V2W3N5 (Cm), Sb substituting for W (site 2 of 3), 1 in 9; SCAN; density of states within about 0.4 eV of the Fermi level 0.237 states/eV per atom